Simulation summary

Calculations on α-alumina(0001) surface (R3̄c, No. 167) (slab thickness = 10.8 Å) with DFT-PBEsol yield a mean nearest-neighbour distance of 1.810 Å, a geometric slab thickness excluding atomic radii of 8.889 Å and a min. internuclear distance of 1.700 Å.

With DFT-PBEsol, we obtain for zinc telluride(101̄0) surface (P6₄22, No. 181) (slab thickness = 13.5 Å) a mean nearest-neighbour distance of 2.619 Å, a geometric slab thickness excluding atomic radii of 11.47 Å and a min. internuclear distance of 2.557 Å.

With PBEsol+D3(BJ), we obtain for Al₄AsP₂Sb(112̄0) surface (R3m, No. 160) (slab thickness = 4.1 Å) (remark: doubtful: it includes the strain energy of another functional's geometry) an E_surf of 0.85 J/m^2.

With PET-OMat-S (machine-learned potential), we obtain for the (001) surface of LiAg2 (P2/m) (20.2 Å film) an E_surf of 0.71 J/m^2.

Calculations on ε-FeSi-type nickel monosilicide(001) surface (slab thickness = 11.2 Å) with DFT-PBEsol yield an E_surf of 1.06 J/m^2.

With DFT-r2SCAN, we obtain for a neutral Nb vacancy in VNbCN (P3m1) (under -1.5% of biaxial strain in the (0001) plane, 36-atom cell, from the pure elements) (remark: doubtful: it includes the strain energy of another functional's geometry) a defect formation enthalpy ΔH_f of 2.76 eV.

Calculations on GeO₆Ti₂(001) surface (C2, No. 5) (slab thickness = 17.8 Å) with DFT-PBE (remark: doubtful: it includes the strain energy of another functional's geometry) yield an E_surf of 1.44 J/m^2.

Calculations on B₄RuZn(110) surface (Pmm2, No. 25) (slab thickness = 7.3 Å) with DFT-PBE yield an electronic DOS in a window of about ±0.2 eV centered on the Fermi energy of 0.267 states/eV per atom.

Calculations on the point defect Zn_In in AlIn (P4/mmm, No. 123) (1 out of 16) with DFT-PBE yield a substitutional energy of 0.21 eV.

Calculations on the point defect Mg_In in L21 Au₂InLu (1 out of 8) with DFT-r2SCAN yield a lattice constant a of 6.861 Å, a ⟨d_NN⟩ (dopant site, 8-fold coordination) of 2.857 Å and an atomic volume change ΔΩ/Ω_0 of -0.361 %.

With DFT-r2SCAN, we obtain for BrF₃Na₄ (Pm3̄m, No. 221) an effective mass of electrons of 0.49 m0.

Calculations on HfMoN₂(112̄0) surface (P6̄m2, No. 187) (slab thickness = 9.0 Å) with PET-OMat-S (machine-learned potential) yield an E_surf of 1.02 J/m^2.

With DFT-PBEsol, we obtain for SbTe₄V(100) surface (Pmn2₁, No. 31) (slab thickness = 5.4 Å) a mean nearest-neighbour distance of 2.619 Å, a geometric slab thickness excluding atomic radii of 5.574 Å and a min. internuclear distance of 2.446 Å.

With DFT-r2SCAN, we obtain for the neutral point defect Va_Cd (site 1 of 3) in Cd₅O₆Zn (P3̄m1, No. 164) (simulation box of 36 atoms) an average displacement of first-nearest-neighbor atoms away from the defect site of 0.147 Å and a maximum change in position of a host atom of 0.152 Å.

Calculations on As₂Ga₂In₃P₃ (Cm, No. 8) with DFT-PBE yield a volume of 25.3 A^3/atom.

Calculations on a (112̄0) slab of breithauptite (nickel antimonide) (slab thickness = 5.9 Å) with DFT (LDA) (remark: doubtful: it includes the strain energy of another functional's geometry) yield an E_surf of 1.31 J/m^2.